{"compound": "reduced-density amorphous InGaZnO₄ (ρ = 5.53 g cm⁻³)", "system": "17 O atoms (those within 4 Å of the defect) at an O vacancy holding two H (charge 0; as two H on metals; the missing O was bonded to 1 In and 2 Ga; nearest metals Ga at 1.6 Å, In at 2.2 Å, Ga at 2.5 Å, Zn at 2.9 Å and Ga at 3.6 Å)", "method": "DFT (r2SCAN)", "remark": "not checked against measurements; a learned potential made the glass", "mean initial-state ΔEB(O 1s) relative to the same atoms with no defect [eV]": -0.08}